MgCdHg2S4 (space group I-42m) was studied in SOGGA11, where its lowest zone-center optical phonon frequency (negative if imaginary) equals 32.58 cm⁻¹.
PdSeO3 (space group P21/m, #11) (biaxially strained by -0.8% in the (001) plane) was studied in rVV10, where its lowest zone-center optical phonon frequency (negative if imaginary) equals 97.05 cm⁻¹.